Compound  Symmetry  System  Functional  Remark  Result
surface reaction HF_ad → F_ad + H_ad on Mo(110) in the presence of 11.6 preadsorbed C per nm²  -  A = 1.12 nm²  r²SCAN+rVV10//rev-vdW-DF2  the same calculation in rev-vdW-DF2 missed its lab check on clean surfaces' barriers; the layer has a lower arrangement that the search missed; the surface itself rearranges; counts from the reactant's rearranged layer; the search may have missed a lower arrangement of the layer; may include a further rebuilding of the surface; any barrier to entering the layer is left out  transition-state level on the energy profile, with the gas-phase reactant as zero -0.19 eV
zinc-blende CdS  F-43m  interstitial Cu, with the pure elements as reservoirs  rev-vdW-DF2 with HSE06 band edges  a lower state may be missing; not checked against measurements  ΔH_f (E_F = E_VBM + E_g/2) 0.59 eV; energetically most favorable charge state, Fermi level halfway between VBM and CBM 1 e
amorphous InGaZnO4 with a low mass density of 4.75 g cm⁻³  -  O atom (bonded to 2 In and 1 Ga; 3.04 Å from the defect) at an O vacancy (charge 0; the missing O was bonded to 1 In, 1 Ga and 1 Zn; nearest metals Ga at 1.5 Å, In at 1.9 Å, Zn at 2.2 Å, Ga at 3.3 Å and Ga at 3.4 Å)  LAK on r²SCAN geometries  such values missed their lab check; a learned potential made the glass  ¹⁷O QCC (C_Q) 5.30 MHz
Sr-doped polar orthorhombic ZrO2 (Pca2₁) with Sr on 3.12% of cation sites and charge-compensating vacancies on 1.56% of O sites  -  stress-free, one Zr31SrO63 SQS, homogeneous ferroelectric reversal along the tetragonal-mediated path  LDA  the same calculation in r2SCAN+rVV10 missed its lab check; real films switch at far lower fields  homogeneous-switching coercive field from the path's steepest slope, forward 7.5 MV/cm; ideal coercive field from the steepest point of the switching energy profile, backward 6.4 MV/cm
Ag  Fm-3m  Ga on Ag's site at the intrinsic stacking fault on (111)  r²SCAN (VASP)  not checked against measurements  segregation energy at the site closest to the fault plane (negative = bound) -0.017 eV
a-SiO2 with a free-OH surface coverage of 1.4 groups/nm²  -  etch step (*O)3SiF + HF(g) + H2O(g) → (*O)2SiF2 + *OH + H2O(g) (HF breaking the Si-O back bond, with H2O as the proton's relay), Si site with initial bond lengths Si-F 1.58 Å and Si-O 1.62, 1.64, 1.66 Å, breaking the 1.66 Å bond, 1.45 nm² cell  transition-state theory on HSE06-D3(BJ)//r²SCAN+rVV10 with a ωB97M-V cluster correction  r2SCAN+rVV10 missed its lab check on barriers; a lower adsorbed state, with the proton already passed, may exist; one patch of a glass that a learned potential made; one site of one small amorphous model; the surface is metastable, as it has a lower form  log10 of the rate constant in s⁻¹ for reaction from the adsorbed state at 25 °C 5.2; log10 of the rate constant in s⁻¹ for reaction from the adsorbed state at 250 °C 8.1; log10 of the rate constant in s⁻¹ for reaction from the adsorbed state at 600 °C 9.6
interstitial C in a stack of amorphous HfO2 between TiN(001) electrodes with 5.2 more O per nm²  -  in the electrode's outer plane at interface 1, 8.6×10¹³ per cm²  LAK  one site in one model; includes another atom's leaving its site; includes a wider rearrangement of the stack; only its sign was checked against measurements  change in electron barrier height, ΔΦ_B,n (positive = higher EWF) -0.06 eV
polar orthorhombic HfO2 with Ce substituting for 3.12% of the cations  -  cell and ions relaxed to zero stress, single Hf31CeO64 SQS cell  HSE06  -  ε_r^S (static, mean) 21.4; ε_aa(0) at fixed strain, a being the long axis 18.8; ε_b at fixed strain (static) 23.1; ε_33^S (static, polar axis c) 22.2